crystal  case  theory  remark  segregation energy from substitutional solution in the CoSi₂ bulk (negative when the solute is bound) [eV]
atom of copper in place of silicon at the coincidence boundary between the Si-terminated (111) face of CoSi₂ and (0001)-oriented β-Si₃N₄  solute in place of Si, 0.7 Å away from the interface plane, areal density one solute per 0.49 nm², 4:1 cell matching, rotation angle 0°, Si₃N₄ in-plane strains of -1.2% and -1.2%  r2SCAN  not checked against measurements; an idealized interface, with no sites tried inside the Si3N4  0.05
Al substituting for Co at the Σ9 (221)[1-10] symmetric tilt grain boundary in fluorite CoSi2  substituting on the most compressed Co site, one solute atom per 1.27 nm²  r2SCAN  not checked against measurements  0.14
S substituting for Co at the coincidence interface of Si-terminated CoSi2(111) with Ti(0001)  substituting on the most open Co site, one solute atom per 0.86 nm², matched at 7:12 surface cells, rotated by 10.9°, Ti strained by -2.2% and -2.2%  r2SCAN  not checked against measurements; an idealized interface, with no sites tried inside the Ti; the partner has distorted; a lower, rearranged form isn't counted; the host has moments that may be an artifact; the interface was relaxed in a higher electronic state  0.06
P substituting for Co at the coincidence interface of Si-terminated CoSi2(111) with N-terminated WC-type TaN(0001)  most compressed Co site substituted (one solute per 0.86 nm²), 7:12 commensurate cells, misorientation 10.9°, TaN strains -2.2% and -2.2%  r2SCAN  not checked against measurements; an idealized interface, with no sites tried inside the TaN; a lower structure may exist; the clean interface may be only metastable  0.56
S substituting for Co at the coincidence interface of Si-terminated CoSi2(111) with bcc Ta(110)  substituting on the most open Co site, one solute atom per 1.22 nm², matched at 5:8 surface cells, rotated by 24.7°, Ta strained by 0.5% and -1.5%  r2SCAN  not checked against measurements; an idealized interface, with no sites tried inside the Ta; the solute relaxes over 1 Å off that site  -0.29